HSE06-D3(BJ)//r2SCAN+rVV10 predicts that MoO2Cl2 adsorbed on a full inhibitor layer of 3-hexyne (bound by hexyne + H* → C6H11*; 2.5 per nm²) on amorphous HfO2 with 6.7 OH per nm² (1.19 nm² cell) (remark: not checked against measurements; one patch of a glass that a learned potential made) has an adsorption energy for molecular (undissociated) adsorption, negative if favorable of -0.50 eV. PBEsol on HSE06 geometries predicts that the N_O-Cu_i complex in α-quartz SiO2 (space group P3_221) (charge +2, spin 1, about C1 symmetry, nucleus: Si with 3 O at 1.57 to 1.64 Å and 1 N at 1.77 Å, 1.77 Å from the atom with the most spin, mean of 2 alike) (remark: the isotropic part lacks core polarization) has an A_iso(²⁹Si) of 13.5 MHz and a ²⁹Si anisotropic HFCC A_aniso (A∥ = A_iso + 2A_aniso) of -0.53 MHz.